At the MS0 level, L10 CoNi shows a magnetic moment of 1.23 μB/atom. As measured, Co0.5Ni0.5 (alloy, Fm-3m) has a saturation moment per atom of 1.14 μB.
According to PBEsol, titanium copper antimonide (TiCuSb) (I4/mmm, no. 139) has a formation enthalpy of -0.28 eV atom⁻¹.
According to PET-OMat-S (machine-learned potential), the (0001) surface of cobalt aluminum germanide (Co2AlGe2) (P-3m1, no. 164) (14.1 Å film) has a specific surface energy of 0.96 J m⁻².
At the r2SCAN+rVV10 level, the (110) surface of V4W3Mn intermetallic (P4/mmm, no. 123) (10.6 Å film) shows a DOS near EF (about ±0.2 eV) of 0.783 states/eV per atom.
According to r2SCAN, Bi substituting for Si in Ni3Si (Pm-3m) (1 in 8) has a ΔE_sub of 3.26 eV.
At the PBEsol level, molybdenum lead oxide (MoPb3O8) (Immm, no. 71) shows a DOS near EF (about ±0.4 eV) of 0.228 states/eV per atom.
At the r2SCAN level, a neutral vacancy on the Cl sublattice (VCl) in magnesium silver chloride (MgAgCl3) (R-3, no. 148) (40-atom cell, from the pure elements) shows an E_f of 3.65 eV.
According to BLYP, a (0001) film of CoNi2 (about 12 Å thick ({111} on the underlying cubic axes), with Cu for the outermost Ni) has a magnetic moment of 0.76 μB/atom.
At the r2SCAN+D3(BJ)-ATM level, a (10-11)-oriented RaAs2O6 surface (P-31m, no. 162) (10.4 Å film) shows an ionization potential of 6.88 eV.
At the LDA level, a N dopant on an O site (NO) in Y6In2CO (Fm-3m, no. 225) (1 in 4) (remark: doubtful: it includes the strain energy of another functional's geometry) shows a ΔE_sub of 2.60 eV.
According to optPBE-vdW, Rb2Ag2GeS4 (C2/c, no. 15) has a calculated largest spacing between adjacent energy levels near the Fermi level of 1.992 eV and a calculated energy gap between occupied and unoccupied states of 1.992 eV.
At the PBEsol level, a film with its surfaces parallel to the (11-20) planes of niobium indium sulfide (NbInS2) (about 8 Å thick, with Ta for the outermost Nb) shows a calculated E_gap of 0.00 eV.